compound; space group; theory; remark; low-frequency dielectric constant; measured
rhombohedral neodymium aluminum oxide; -; DFT (r2SCAN); -; 23.4; static permittivity 22.5 (rhombohedral, microwave frequencies)
dimagnesium silicate (Mg₂SiO₄); I4̄2d; DFT (r2SCAN); -; 9.2; Mg2SiO4 (forsterite, Pnma): static permittivity 6.2 (298 K)
Fe1 O8 Sb1 Sr4; Cmmm; r2SCAN+U and HSE06; has imaginary modes; 21.2; -
F6 Nb1 Rb2; P3̄m1; r2SCAN and HSE06; -; 7.1; -
MgCl₂·H₂O; Pnma; r2SCAN and r2SCAN+rVV10; -; 5.8; -
MgV4O8; Pm; r2SCAN+U and HSE06; -; 26.6; -
cesium metazirconate (Cs₂ZrO₃); Cmcm; DFT (r2SCAN); -; 13.6; -
rhenium dioxytrifluoride (ReO₂F₃); P2₁/c; r2SCAN and r2SCAN+rVV10; -; 5.6; -
cobalt hexafluoroarsenate (Co(AsF₆)₂); P1̄; r2SCAN+U+rVV10 and HSE06; -; 4.3; -
zinc hexathiohypodiphosphate (Zn₂P₂S₆); C2/m; r2SCAN and r2SCAN+rVV10; -; 13.4; -
TiRuAl2; F-43m; DFT (r2SCAN); -; 54.9; -
Ca1 N4 Sr1 Ti2; P4mm; DFT (r2SCAN); -; 29.2; -
F6 Ni1 Rh1; R3̄; r2SCAN+U and HSE06; -; 5.2; -
Ca2 Fe1 Mg1 O12 Si4; C2; r2SCAN+U and HSE06; -; 8.7; -
Rb2Ni3S4; Fmmm; DFT (r2SCAN); -; 8.8; -
LaTaN3; Cm; DFT (r2SCAN); -; 34.6; -
Ag2 F3 O1; P1̄; r2SCAN+rVV10 and HSE06; -; 7.9; -
La2 S2 Se1; P3̄m1; r2SCAN and r2SCAN+rVV10; -; 16.1; -
F6 Li1 Mn1 V1; P4₂nm; PBEsol+U; -; 8.0; -
Ba2HfTiO6; P4mm; DFT (r2SCAN); -; 45.2; BaHf0.5Ti0.5O3 (alloy, cubic perovskite, Pm-3m): static permittivity 90 (film, approximate, annealed at 700 C)
rubidium hexafluorocobaltate(III) (Rb₃CoF₆); C2/m; r2SCAN+U and HSE06; -; 7.0; -
Ni1 O6 Pb1 Se2; Cmc2₁; r2SCAN+U and HSE06; -; 16.6; -
Co₃Al₂Si₃O₁₂ garnet; -; r2SCAN+U and HSE06; -; 17.3; -
Co1 K1 O2; P4/nmm; r2SCAN+U and HSE06; -; 8.4; -